formula  space group  case  functional  shortest C–Mo separation, defect charge +2 [angstrom]
2H-MoTe2  P63/mmc, no. 194  C_{i}  HSE06  2.01